Simulation summary

Formula & Symmetry & Method & Result \\
\hline
SnCa3Se4 & No. 123 & r²SCAN+rVV10 & calculated band-gap energy 0.49 eV \\
ZrMnAl & Amm2 & r²SCAN & net spin moment 0.38 μ_B/atom \\
Au2BaKH6 & No. 15 & r²SCAN & ε2^inter(3 eV) 5.7; ε2^inter(5 eV) 3.7 \\
K2MgZrMo4O16 & C2/m & HSE06 & calculated band-gap energy 4.63 eV \\
LaPb2KBr8 & No. 10 & r²SCAN+rVV10 & La-site Vzz 2.88 ×10²¹ V/m²; ηQ(La) 0.30; absolute value of the nuclear quadrupole coupling constant of lanthanum 14.4 MHz; highest La NQR frequency 3.05 MHz \\
TcLi2O4 & No. 122 & HSE06 & max abs(m) in Tc atomic spheres 0.43 μ_B \\
GaMnCuTe4 & No. 91 & r²SCAN+rVV10 & number of electrons in occupied 4p states per Ga atom 2.0; number of electrons in occupied 5s states per Te atom 1.8; centroid of the occupied Te 5s PDOS (EF = 0) -11.39 eV; number of electrons in occupied 5p states per Te atom 4.4; centroid of the occupied Te 5p PDOS (EF = 0) -2.91 eV \\
NbRu3Ba4O12 & No. 166 & r²SCAN & net spin moment 0.00 μ_B/atom \\
Na3AlSb2 & Ibam & r²SCAN+rVV10 & NN Al–Sb separation 2.74 Å; NN Na–Sb separation 3.06 Å \\
CaSn2 & Cmmm & r²SCAN & Drude plasma frequency 5.54 eV; rms band velocity at the Fermi level 9.41 ×10⁵ m/s; ρ·λ 16.1 ×10⁻¹⁶ Ω m²; minimum plasma energy ħω_p 4.59 eV; highest plasma frequency ωp in any direction 6.60 eV; ρ × λ (best axis) 11.8 ×10⁻¹⁶ Ω m² \\
Ga2PtRu & No. 123 & r²SCAN & calculated Eg (with SOC) 0.00 eV \\
ZrSc4P5 & No. 71 & r²SCAN & formation energy per atom -1.68 eV/atom \\
Pt5Fe & No. 12 & r²SCAN & net spin moment 0.85 μ_B/atom \\
Zn9Ti2Zr & No. 166 & r²SCAN & log-log slope of magnetic moment versus volume 0.97; incompressibility K 116 GPa \\
AlPdLa4 & No. 11 & r²SCAN & absorption cross section per particle volume (C_abs/V) for a small sphere immersed in water, 400 to 700 nm 18 μm²/μm³; absorption cross section per particle volume (C_abs/V) for a small sphere immersed in water, 700 to 1350 nm 4.2 μm²/μm³ \\
Ga2SrTe4 & No. 87 & r²SCAN+rVV10 & mean Bader atomic volume of strontium 24.1 Å3; mean Bader atomic volume of gallium 16.7 Å3; mean Bader atomic volume of tellurium 44.4 Å3 \\